Simulation summary

[PBEsol] CaHgBi in F-43m, neutral O interstitial, 24-atom cell: largest displacement of a host atom = 0.838 angstrom
[PBEsol] Hf3TiO8 in I-42m, V_{O}^{×} (4-fold site), 24-atom cell: largest displacement of a host atom = 0.199 angstrom
[PBE] zincblende CdTe in F-43m, O_{i}^{×}, 32-atom cell: largest displacement of a host atom = 0.513 angstrom
[PBEsol] In3GaS6 in R3, In_{i}^{×}, 30-atom cell: largest displacement of a host atom = 0.586 angstrom
[PBEsol] Ge6S3Se2Te in P3m1, O_{i}^{×}, 36-atom cell: largest displacement of a host atom = 0.654 angstrom
[PBEsol] Sb4Te5Se in P1, H_{i}^{×}, 30-atom cell: largest displacement of a host atom = 0.253 angstrom
[PBE] MgCd3Zn2O6 in P3m1, O_{i}^{×}, 36-atom cell: largest displacement of a host atom = 0.642 angstrom
[r2SCAN] BaLiAgGeSe4 in I-4, Li_{i}^{×}, 32-atom cell: largest displacement of a host atom = 2.013 angstrom
[r2SCAN] Y2O3 in R-3c, neutral Li interstitial, 30-atom cell: largest displacement of a host atom = 0.344 angstrom
[PBE] Li3PS2Se2 in Fmm2, neutral Se-on-S antisite, 32-atom cell: largest displacement of a host atom = 0.137 angstrom
[PBE] ScCu2InO4 in P2/m, O_{i}^{×}, 32-atom cell: largest displacement of a host atom = 0.373 angstrom
[PBEsol] LaYCl6 in P-6, H_{i}^{×}, 24-atom cell: largest displacement of a host atom = 0.088 angstrom
[PBEsol] GeSi9 in Imm2, Ge_{i}^{×}, 30-atom cell: largest displacement of a host atom = 1.458 angstrom
[r2SCAN] NiSi in Pmmn, O_{i}^{×}, 32-atom cell: largest displacement of a host atom = 0.477 angstrom
[PBEsol] Si4CGe3 in Amm2, Ge_{i}^{×}, 32-atom cell: largest displacement of a host atom = 1.137 angstrom
[PBEsol] Al4P3As in I-42m, neutral O interstitial, under -0.5% of biaxial strain in the (001) plane, 40-atom cell: largest displacement of a host atom = 0.436 angstrom
[PBE] Si in P-3m1, Si_{i}^{×}, 36-atom cell: largest displacement of a host atom = 0.086 angstrom
[PBEsol] CsRb3H4 in Pm-3m, H_{i}^{×}, 32-atom cell: largest displacement of a host atom = 0.426 angstrom
[PBEsol] Pb4SnS4Te in Cm, neutral Te interstitial, 30-atom cell: largest displacement of a host atom = 0.949 angstrom
[PBE] HfO2 in P42/nmc, neutral Hf interstitial, 24-atom cell: largest displacement of a host atom = 0.207 angstrom
[PBEsol] Zr3Si3N8 in R3, V_{N}^{×} (next to 2 Si), 28-atom cell: largest displacement of a host atom = 0.313 angstrom
[r2SCAN] alpha-Mg, N_{i}^{×}, 36-atom cell: largest displacement of a host atom = 0.098 angstrom
[PBE] Ba2AlSb in Amm2, Ba_{i}^{×}, 32-atom cell: largest displacement of a host atom = 0.443 angstrom
[PBEsol] ZrPtGe2 in Pmn21, Zr_{i}^{×}, 32-atom cell: largest displacement of a host atom = 2.012 angstrom